Calculated properties

Q: What does r²SCAN+rVV10 give for tetragonal CuIn$_5$Se$_8$ [P$\bar{4}$2m]?
A: The average on-site force constant of Cu is 58 N/m, the average on-site force constant of In is 138 N/m and the average on-site force constant of Se is 117 N/m.

Task: estimate the r²SCAN result for tetragonal Ba$_3$Sc$_2$O$_5$S [P4/mmm].
Answer: average on-site force constant of Ba 100 N/m, average on-site force constant of Sc 277 N/m, average on-site force constant of O 146 N/m and average on-site force constant of S 48 N/m

Q: What does r²SCAN give for pyrite-type NiS$_2$ [Pa$\bar{3}$]?
A: The average on-site force constant of Ni is 109 N/m and the average on-site force constant of S is 177 N/m.

Task: estimate the r²SCAN result for tetragonal Sr$_5$Co$_2$N$_4$ [P4/ncc].
Answer: average on-site force constant of Sr 95 N/m, average on-site force constant of Co 225 N/m and average on-site force constant of N 150 N/m

Q: What does r²SCAN give for orthorhombic V$_4$Fe$_2$Si$_5$ [Ibam]?
A: The average on-site force constant of V is 198 N/m, the average on-site force constant of Fe is 198 N/m and the average on-site force constant of Si is 205 N/m.

Q: What does r²SCAN+U give for monoclinic Y$_2$CoGeO$_6$ [P2$_1$/c]?
A: The average on-site force constant of Y is 226 N/m, the average on-site force constant of Co is 186 N/m, the average on-site force constant of Ge is 417 N/m and the average on-site force constant of O is 199 N/m.

Q: What does r²SCAN give for cubic GaN?
A: The average on-site force constant of Ga is 303 N/m and the average on-site force constant of N is 311 N/m.

Q: What does r²SCAN give for SnSbO4 [Cmmm]?
A: The average on-site force constant of Sn is 350 N/m, the average on-site force constant of Sb is 346 N/m and the average on-site force constant of O is 185 N/m.

Q: What does r²SCAN give for tetragonal MgAs$_2$ [I4$_1$22]?
A: The average on-site force constant of Mg is 76 N/m and the average on-site force constant of As is 140 N/m.

Q: What does r²SCAN+rVV10 give for orthorhombic AuInSnSe$_3$ [Cmcm]?
A: The average on-site force constant of Au is 98 N/m, the average on-site force constant of In is 100 N/m, the average on-site force constant of Sn is 66 N/m and the average on-site force constant of Se is 104 N/m.

Task: estimate the r²SCAN result for ZnO [R3m].
Answer: average on-site force constant of Zn 176 N/m and average on-site force constant of O 205 N/m

Q: What does r²SCAN give for triclinic Sr$_3$Al$_4$O$_9$ [P$\bar{1}$]?
A: The average on-site force constant of Sr is 121 N/m, the average on-site force constant of Al is 465 N/m and the average on-site force constant of O is 250 N/m.